Cs2BeO2 (P21/c) by PBEsol with ACBN0's U's => mean ACBN0 U_p of the most electronegative anion 6.8 eV